DFT results

Compound, Space group, System, Method, Remark, Result
ScHf5C6, "C2/m, No. 12", "(010) surface plane, 14.7 Å thick layer", r2SCAN, -, surface energy 3.70 J/m2
AgIn, -, "(100) surface slab, ~13 Å thick, indexed on the ordered crystal's axes, outermost In replaced by Al", HSE12s, doubtful, density of states within about 0.2 eV of the Fermi level 0.251 states/eV per atom